We ran HSE06 + Boltzmann transport with a constant mean free path on the Zr-Au compound Zr2Au (#139) (after r2SCAN structural relaxation) (remark: the same calculation in r2SCAN missed its lab check; the lattice has imaginary phonons at 295 K in one or more functionals) and found that its Hall carrier density at 295 K from the absolute value of the average Hall coefficient is 1.14 ×10²² cm⁻³ and its μH(295 K) per nm of mean free path is 2.63 cm2/V·s.
We ran LAK + Boltzmann transport with a constant mean free path on La2Au (Pnma) (r2SCAN structure, axes b < a < c) (remark: the same calculation in r2SCAN missed its lab check; so anisotropic that a polycrystal's value can lie far from the mean) and found that its Hall carrier density at 295 K from the absolute value of the average Hall coefficient is 2.61 ×10²² cm⁻³ and its μH(295 K) per nm of mean free path is 1.15 cm2/V·s.
We ran r2SCAN + spin-orbit coupling + Boltzmann transport with a constant mean free path on Nb3Ni2Si (niobium nickel silicide) (#227) (after r2SCAN structural relaxation) (remark: the same calculation in r2SCAN missed its lab check; may not be converged) and found that its Hall carrier density at 295 K from the absolute value of the average Hall coefficient is 0.965 ×10²² cm⁻³ and its μH(295 K) per nm of mean free path is 2.22 cm2/V·s.
When the La-Rh-Zn compound LaRhZn (#62) (r2SCAN cell and atomic positions, with c > a > b) is calculated with LAK + Boltzmann transport with a constant mean free path (remark: the same calculation in r2SCAN missed its lab check; so anisotropic that a polycrystal's value can lie far from the mean), the Hall carrier density at 295 K from the absolute value of the average Hall coefficient is 1.38 ×10²² cm⁻³ and the μH(295 K) per nm of mean free path is 1.89 cm2/V·s.
When Y3Ge4 (yttrium germanide) (#63) (r2SCAN-relaxed structure, a < b < c) is calculated with r2SCAN + Boltzmann transport with a constant mean free path (remark: this method missed its lab check), the Hall carrier density at 295 K from the absolute value of the average Hall coefficient is 0.915 ×10²² cm⁻³ and the μH(295 K) per nm of mean free path is 2.34 cm2/V·s.
When the Rh-In compound RhIn3 (#136) (after r2SCAN structural relaxation) is calculated with HSE06 + Boltzmann transport with a constant mean free path (remark: the same calculation in r2SCAN missed its lab check), the Hall carrier density at 295 K from the absolute value of the average Hall coefficient is 2.82 ×10²² cm⁻³ and the μH(295 K) per nm of mean free path is 0.524 cm2/V·s.
When SrCu2Ge2 (strontium copper germanide) (#139) (after r2SCAN structural relaxation) is calculated with r2SCAN + spin-orbit coupling + Boltzmann transport with a constant mean free path (remark: the same calculation in r2SCAN missed its lab check), the Hall carrier density at 295 K from the absolute value of the average Hall coefficient is 9.91 ×10²² cm⁻³ and the μH(295 K) per nm of mean free path is 0.484 cm2/V·s.
We ran PBEsol + Boltzmann transport with a constant mean free path on Pd5ZnSe (palladium zinc selenide) (#123) (after r2SCAN structural relaxation) (remark: the same calculation in r2SCAN missed its lab check) and found that its Hall carrier density at 295 K from the absolute value of the average Hall coefficient is 1.71 ×10²² cm⁻³ and its μH(295 K) per nm of mean free path is 1.16 cm2/V·s.
When antiperovskite AlSc3C (#221) (after r2SCAN structural relaxation) is calculated with HSE06 + Boltzmann transport with a constant mean free path (remark: the same calculation in r2SCAN missed its lab check; its Fermi surface is small, so slight doping could change this greatly), the Hall carrier density at 295 K from the absolute value of the average Hall coefficient is 0.0565 ×10²² cm⁻³ and the μH(295 K) per nm of mean free path is 6.83 cm2/V·s.
When MgRh6As4 (P-6m2) (r2SCAN structure) is calculated with PBEsol + Boltzmann transport with a constant mean free path (remark: the same calculation in r2SCAN missed its lab check), the Hall carrier density at 295 K from the absolute value of the average Hall coefficient is 2.39 ×10²² cm⁻³ and the μH(295 K) per nm of mean free path is 1.26 cm2/V·s.
We ran LAK + Boltzmann transport with a constant mean free path on Ba2Cu3P4 (Ibam) (r2SCAN structure, axes c < a < b) (remark: the same calculation in r2SCAN missed its lab check) and found that its Hall carrier density at 295 K from the absolute value of the average Hall coefficient is 0.621 ×10²² cm⁻³ and its μH(295 K) per nm of mean free path is 3.36 cm2/V·s.
We ran r2SCAN + spin-orbit coupling + Boltzmann transport with a constant mean free path on Sc3OsC4 (scandium osmium carbide) (#71) (r2SCAN-relaxed structure, a < b < c) (remark: the same calculation in r2SCAN missed its lab check; the mean Hall coefficient's sign depends on the scattering that is assumed; so anisotropic that a polycrystal's value can lie far from the mean) and found that its Hall carrier density at 295 K from the absolute value of the average Hall coefficient is 3.81 ×10²² cm⁻³ and its μH(295 K) per nm of mean free path is 0.879 cm2/V·s.
We ran r2SCAN + spin-orbit coupling + Boltzmann transport with a constant mean free path on the Ca-Au compound CaAu2 (#74) (r2SCAN-relaxed structure, a < b < c) (remark: the same calculation in r2SCAN missed its lab check) and found that its Hall carrier density at 295 K from the absolute value of the average Hall coefficient is 1.67 ×10²² cm⁻³ and its μH(295 K) per nm of mean free path is 2.32 cm2/V·s.
When Hf5CuSb3 (hafnium copper antimonide) (#193) (after r2SCAN structural relaxation) is calculated with r2SCAN + Boltzmann transport with a constant mean free path (remark: this method missed its lab check; so anisotropic that a polycrystal's value can lie far from the mean), the Hall carrier density at 295 K from the absolute value of the average Hall coefficient is 1.31 ×10²² cm⁻³ and the μH(295 K) per nm of mean free path is 2.14 cm2/V·s.
When antiperovskite AlLa3C (after r2SCAN structural relaxation) is calculated with r2SCAN + spin-orbit coupling + Boltzmann transport with a constant mean free path (remark: the same calculation in r2SCAN missed its lab check), the Hall carrier density at 295 K from the absolute value of the average Hall coefficient is 0.956 ×10²² cm⁻³ and the μH(295 K) per nm of mean free path is 1.77 cm2/V·s.
We ran PBEsol + Boltzmann transport with a constant mean free path on hcp Cs (after r2SCAN structural relaxation) (remark: the same calculation in r2SCAN missed its lab check) and found that its Hall carrier density at 295 K from the absolute value of the average Hall coefficient is 1.11 ×10²² cm⁻³ and its μH(295 K) per nm of mean free path is 1.73 cm2/V·s.
When ZrRuSi (zirconium ruthenium silicide) (#189) (after r2SCAN structural relaxation) is calculated with r2SCAN + Boltzmann transport with a constant mean free path (remark: this method missed its lab check; so anisotropic that a polycrystal's value can lie far from the mean), the Hall carrier density at 295 K from the absolute value of the average Hall coefficient is 1.94 ×10²² cm⁻³ and the μH(295 K) per nm of mean free path is 2.12 cm2/V·s.
When Ca5Pt2 (C2/c) (r2SCAN structure, axes b < c < a) is calculated with r2SCAN + Boltzmann transport with a constant mean free path (remark: this method missed its lab check), the Hall carrier density at 295 K from the absolute value of the average Hall coefficient is 1.51 ×10²² cm⁻³ and the μH(295 K) per nm of mean free path is 1.48 cm2/V·s.
We ran HSE06 + Boltzmann transport with a constant mean free path on B2 AuY (after r2SCAN structural relaxation) (remark: the same calculation in r2SCAN missed its lab check) and found that its Hall carrier density at 295 K from the absolute value of the average Hall coefficient is 12.0 ×10²² cm⁻³ and its μH(295 K) per nm of mean free path is 0.434 cm2/V·s.
When TaNiGe (Pnma) (r2SCAN structure, axes b < a < c) is calculated with r2SCAN + spin-orbit coupling + Boltzmann transport with a constant mean free path (remark: the same calculation in r2SCAN missed its lab check), the Hall carrier density at 295 K from the absolute value of the average Hall coefficient is 2.56 ×10²² cm⁻³ and the μH(295 K) per nm of mean free path is 1.24 cm2/V·s.
We ran r2SCAN + Boltzmann transport with a constant mean free path on the Pd-Bi compound PdBi (#14) (relaxed using the r2SCAN functional, a the shortest axis and b the longest) (remark: this method missed its lab check; the bands' parts of the mean Hall coefficient nearly cancel, so unequal scattering could change even its sign) and found that its Hall carrier density at 295 K from the absolute value of the average Hall coefficient is 18.4 ×10²² cm⁻³ and its μH(295 K) per nm of mean free path is 0.233 cm2/V·s.
We ran LAK + Boltzmann transport with a constant mean free path on SrAu2Sn2 (P4/nmm) (r2SCAN structure) (remark: the same calculation in r2SCAN missed its lab check) and found that its Hall carrier density at 295 K from the absolute value of the average Hall coefficient is 2.23 ×10²² cm⁻³ and its μH(295 K) per nm of mean free path is 1.79 cm2/V·s.
We ran HSE06 + Boltzmann transport with a constant mean free path on the Hf-Ni compound Hf9Ni11 (#87) (after r2SCAN structural relaxation) (remark: the same calculation in r2SCAN missed its lab check) and found that its Hall carrier density at 295 K from the absolute value of the average Hall coefficient is 0.967 ×10²² cm⁻³ and its μH(295 K) per nm of mean free path is 2.60 cm2/V·s.
When the La-Rh-In compound LaRhIn5 (#123) (after r2SCAN structural relaxation) is calculated with LAK + Boltzmann transport with a constant mean free path (remark: the same calculation in r2SCAN missed its lab check), the Hall carrier density at 295 K from the absolute value of the average Hall coefficient is 2.59 ×10²² cm⁻³ and the μH(295 K) per nm of mean free path is 1.22 cm2/V·s.